DFT results

According to r²SCAN+rVV10 shifted to the HSE06 gap, orthorhombic Cs2HgCl4 [Pnma] has an onset of direct absorption at 1 per μm of 4.27 eV, a theoretical onset above band gap of 0.03 eV, an onset of direct absorption at 10 per μm of 4.67 eV, a direct absorption at 589 nm of 0.00 per μm and an efficiency of an ideal solar cell 0.5 μm thick by direct absorption of 0.0 %.

According to r²SCAN shifted to the HSE06 gap, monoclinic NaBa2NpO6 [C2/m] has an onset of direct absorption at 1 per μm of 3.71 eV, a theoretical onset above band gap of 0.63 eV, an onset of direct absorption at 10 per μm of 4.28 eV, a direct absorption at 589 nm of 0.00 per μm and an efficiency of an ideal solar cell 0.5 μm thick by direct absorption of 1.2 %.

At the r²SCAN+U+rVV10 shifted to the HSE06 gap level, tetragonal KMnBrCl2 [P4/mmm] shows an onset of direct absorption at 1 per μm of 5.32 eV, a theoretical onset above band gap of 0.29 eV, an onset of direct absorption at 10 per μm of 5.39 eV, a direct absorption at 589 nm of 0.00 per μm and an efficiency of an ideal solar cell 0.5 μm thick by direct absorption of 0.0 %.

At the r²SCAN+rVV10 shifted to the HSE06 gap level, triclinic C20H8F10O4 [P-1] shows an onset of direct absorption at 1 per μm of 3.44 eV, a theoretical onset above band gap of 0.19 eV, an onset of direct absorption at 10 per μm of 3.44 eV, a direct absorption at 589 nm of 0.00 per μm and an efficiency of an ideal solar cell 0.5 μm thick by direct absorption of 1.4 %.

According to r²SCAN+rVV10 shifted to the HSE06 gap, monoclinic BeSn2F6 [C2/c] has an onset of direct absorption at 1 per μm of 5.36 eV, a theoretical onset above band gap of 0.11 eV, an onset of direct absorption at 10 per μm of 5.41 eV, a direct absorption at 589 nm of 0.00 per μm and an efficiency of an ideal solar cell 0.5 μm thick by direct absorption of 0.0 %.

According to r²SCAN shifted to the HSE06 gap, SrLaMgRuO6 [Pc] has an onset of direct absorption at 1 per μm of 2.75 eV, a theoretical onset above band gap of 0.01 eV, an onset of direct absorption at 10 per μm of 2.97 eV, a direct absorption at 589 nm of 0.00 per μm and an efficiency of an ideal solar cell 0.5 μm thick by direct absorption of 7.7 %.

According to r²SCAN+rVV10 shifted to the HSE06 gap, monoclinic C4H4Ag2O4S [P21/c] has an onset of direct absorption at 1 per μm of 4.28 eV, a theoretical onset above band gap of 0.43 eV, an onset of direct absorption at 10 per μm of 5.11 eV, a direct absorption at 589 nm of 0.00 per μm and an efficiency of an ideal solar cell 0.5 μm thick by direct absorption of 0.0 %.

At the r²SCAN+rVV10 shifted to the HSE06 gap level, trigonal CsTbGeBr6 [P312] (remark: 4f levels left out) shows an onset of direct absorption at 1 per μm of 4.44 eV, a theoretical onset above band gap of 0.02 eV, an onset of direct absorption at 10 per μm of 4.49 eV, a direct absorption at 589 nm of 0.00 per μm and an efficiency of an ideal solar cell 0.5 μm thick by direct absorption of 0.0 %.

According to r²SCAN+rVV10 shifted to the HSE06 gap, monoclinic C7H19Cl2N3OPtS [Cc] has an onset of direct absorption at 1 per μm of 4.31 eV, a theoretical onset above band gap of 0.03 eV, an onset of direct absorption at 10 per μm of 5.18 eV, a direct absorption at 589 nm of 0.00 per μm and an efficiency of an ideal solar cell 0.5 μm thick by direct absorption of 0.0 %.

According to r²SCAN+rVV10 shifted to the HSE06 gap, monoclinic ordered BCl2I [Pm] has an onset of direct absorption at 1 per μm of 4.44 eV, a theoretical onset above band gap of 0.50 eV, an onset of direct absorption at 10 per μm of 4.60 eV, a direct absorption at 589 nm of 0.00 per μm and an efficiency of an ideal solar cell 0.5 μm thick by direct absorption of 0.0 %.

According to r²SCAN shifted to the HSE06 gap, CuMgF4 [I4/mcm] has an onset of direct absorption at 1 per μm of 5.94 eV, a theoretical onset above band gap of 0.55 eV, an onset of direct absorption at 10 per μm of 5.97 eV, a direct absorption at 589 nm of 0.00 per μm and an efficiency of an ideal solar cell 0.5 μm thick by direct absorption of 0.0 %.

According to r²SCAN+U shifted to the HSE06 gap, tetragonal La2Ni2O5 [P42/m] has an onset of direct absorption at 1 per μm of 3.39 eV, a theoretical onset above band gap of 0.09 eV, an onset of direct absorption at 10 per μm of 3.75 eV, a direct absorption at 589 nm of 0.00 per μm and an efficiency of an ideal solar cell 0.5 μm thick by direct absorption of 1.7 %.

At the r²SCAN shifted to the HSE06 gap level, hexagonal Nd3NiGaS7 [P63] (remark: 4f levels left out) shows an onset of direct absorption at 1 per μm of 3.01 eV, a theoretical onset above band gap of 0.11 eV, an onset of direct absorption at 10 per μm of 3.11 eV, a direct absorption at 589 nm of 0.00 per μm and an efficiency of an ideal solar cell 0.5 μm thick by direct absorption of 4.3 %.

At the r²SCAN+rVV10 shifted to the HSE06 gap level, orthorhombic Cs2HfS3 [Cmcm] shows an onset of direct absorption at 1 per μm of 2.94 eV, a theoretical onset above band gap of 0.01 eV, an onset of direct absorption at 10 per μm of 3.08 eV, a direct absorption at 589 nm of 0.00 per μm and an efficiency of an ideal solar cell 0.5 μm thick by direct absorption of 5.3 %.

According to r²SCAN+rVV10 shifted to the HSE06 gap, trigonal Ba2HOBr [P3m1] has an onset of direct absorption at 1 per μm of 4.71 eV, a theoretical onset above band gap of 0.04 eV, an onset of direct absorption at 10 per μm of 4.94 eV, a direct absorption at 589 nm of 0.00 per μm and an efficiency of an ideal solar cell 0.5 μm thick by direct absorption of 0.0 %.

At the r²SCAN+rVV10 shifted to the HSE06 gap level, tetragonal Rb2ReBr5F [I4mm] shows an onset of direct absorption at 1 per μm of 3.21 eV, a theoretical onset above band gap of 0.47 eV, an onset of direct absorption at 10 per μm of 3.25 eV, a direct absorption at 589 nm of 0.00 per μm and an efficiency of an ideal solar cell 0.5 μm thick by direct absorption of 2.0 %.